1. orthorhombic In$_{4}$GaP$_{3}$As$_{2}$ (Imm2): WC (remark: doubtful: it includes the strain energy of another functional's geometry) energy of formation -0.21 eV/atom
2. orthorhombic NbMoN$_{2}$ (Pmc2$_{1}$): DFT-HSE06 (remark: doubtful: it includes the strain energy of another functional's geometry) energy of formation -0.78 eV/atom
3. orthorhombic CsRb$_{2}$MgBr$_{5}$ (Immm): PBEsol+D3(BJ) (remark: doubtful: it includes the strain energy of another functional's geometry) energy of formation -1.94 eV/atom
4. monoclinic Sc$_{2}$Si$_{2}$S$_{7}$ (C2/m): MACE-MPA-0 (machine-learned potential) energy of formation -1.04 eV/atom
5. orthorhombic La$_{2}$Ag$_{3}$Si (Pmm2): N12 energy of formation -0.38 eV/atom
6. GaSc2AlN4 (Pmmm): SevenNet-0 (machine-learned potential) energy of formation -1.25 eV/atom
7. V2CGa (R-3m): DFT-HSE06 energy of formation -0.56 eV/atom
8. cubic ordered Ta$_{0.5}$Nb$_{0.5}$Mo (F$\bar{4}$3m): rSCAN energy of formation -0.09 eV/atom
9. ZrMoN2 (P-6m2): BLYP (remark: doubtful: it includes the strain energy of another functional's geometry) energy of formation -0.93 eV/atom
10. Cd2SnSiAs4 (I-4): DFT-r2SCAN energy of formation -0.21 eV/atom
11. hexagonal ScPtGa (P$\bar{6}$m2): DFT (LDA) energy of formation -1.02 eV/atom
12. WCoGe (P63mc): SevenNet-l3i5 (machine-learned potential) energy of formation -0.11 eV/atom
13. rhombohedral In$_{4}$PNSb$_{2}$ (R3m): DFT-HSE06 energy of formation 0.10 eV/atom
14. tetragonal LaAu$_{2}$Ge$_{2}$ (I4/mmm): MS2 (remark: doubtful: it includes the strain energy of another functional's geometry) energy of formation -0.67 eV/atom
15. orthorhombic W$_{3}$Mo$_{6}$Mn$_{2}$Cr (Imm2): DFT-HSE06 energy of formation 0.48 eV/atom
16. Au2SnSb (R3m): vdW-DF-cx (remark: doubtful: it includes the strain energy of another functional's geometry) energy of formation 0.06 eV/atom
17. rhombohedral LuGa$_{2}$AlO$_{6}$ (R$\bar{3}$): WC (remark: doubtful: it includes the strain energy of another functional's geometry) energy of formation -2.67 eV/atom
18. tetragonal Ge$_{2}$HfO$_{4}$ (P4$_{2}$/mbc): DFT-r2SCAN energy of formation -2.22 eV/atom
19. tetragonal SrCu$_{2}$SiSe$_{4}$ (I$\bar{4}$2m): DFT-PBEsol energy of formation -0.70 eV/atom
20. AuInSe2 (P1): DFT (LDA) (remark: doubtful: it includes the strain energy of another functional's geometry) energy of formation -0.22 eV/atom
21. tetragonal bismuth orthoarsenate (I4$_{1}$/a): DFT (LDA) energy of formation -1.46 eV/atom; vs experiment: BiAsO4 (phase not stated): formation enthalpy -795.21 kJ/mol (298.15 K)
22. orthorhombic CsRbLi$_{2}$Br$_{2}$Cl$_{2}$ (Amm2): rSCAN (remark: doubtful: it includes the strain energy of another functional's geometry) energy of formation -2.03 eV/atom
23. monoclinic ScNi$_{2}$B$_{2}$ (C2/c): DFT-PBEsol energy of formation -0.58 eV/atom
24. hexagonal ordered Ba$_{0.5}$Sr$_{0.5}$As (P$\bar{6}$m2): LAK (remark: doubtful: it includes the strain energy of another functional's geometry) energy of formation -1.21 eV/atom
25. orthorhombic ordered Ge$_{0.125}$Si$_{0.875}$ (Cmm2): DFT (LDA) (remark: doubtful: it includes the strain energy of another functional's geometry) energy of formation 0.12 eV/atom
26. rhombohedral Ge$_{3}$Sb$_{2}$SeTe$_{5}$ (R3m): DFT (LDA) energy of formation -0.08 eV/atom
27. SSb2SeTe (#11): DFT (LDA) (remark: doubtful: it includes the strain energy of another functional's geometry) energy of formation -0.22 eV/atom
28. rhombohedral BaPtAl$_{2}$ (R3m): DFT-HSE06 (remark: doubtful: it includes the strain energy of another functional's geometry) energy of formation -0.79 eV/atom
29. monoclinic ordered Cs$_{0.2}$Na$_{0.8}$H (C2/m): SOGGA (remark: doubtful: it includes the strain energy of another functional's geometry) energy of formation -0.13 eV/atom
30. Ti4Si3Pd (P4/mmm): DFT-PBEsol energy of formation -0.66 eV/atom
31. Zr6SnSi (Pm-3): SevenNet-l3i5 (machine-learned potential) energy of formation -0.41 eV/atom
32. monoclinic Ca$_{4}$P$_{2}$IBr (P2/m): PET-MAD-S 1.6 (machine-learned potential) energy of formation -1.77 eV/atom